DFT results

| Formula | Symmetry | System | Theory | Result |
|---|---|---|---|---|
| Si | P63/mmc, No. 194 | substitutional sulfur atom occupying the silicon site at the (0001) stacking fault of type I3 (T2), in the q = 0 charge state | r2SCAN (VASP) | Bader charge of S (on the site nearest the fault plane) -1.1 e; shortest S-Si distance (on the site nearest the fault plane) 2.434 Å; displacement of S off its site (on the site nearest the fault plane) 0.01 Å; Bader charge of S (far from the fault) -1.0 e; shortest S-Si distance (far from the fault) 2.434 Å; displacement of S off its site (far from the fault) 0.01 Å |
| W | Im-3m, No. 229 | sulfur on a tungsten site at a coherent twin boundary (CTB) on (112) | DFT (r2SCAN) | Bader charge of S (on the site nearest the fault plane) -1.09 e; distance from S to its nearest atom (on the site nearest the fault plane) 2.44 Å; Bader charge of S (far from the fault) -0.99 e; distance from S to its nearest atom (far from the fault) 2.488 Å; relaxation volume (far from the fault) -1.2 Å³ |